First-principles data

Nb3Ba4O10 in I4/mmm, #139 was studied in r2SCAN meta-GGA, where its wavelength of the reflectance dip equals 570 nm and its R_min at the reflectivity dip equals 1 %.

PdMgCe in P-62m, #189 was studied in r2SCAN meta-GGA, where its wavelength of the reflectance dip equals 400 nm and its R_min at the reflectivity dip equals 41 %.

Within r2SCAN meta-GGA, V2GeC in P63/mmc is found to have a wavelength of the reflectance dip of 750 nm and a R_min at the reflectivity dip of 50 %.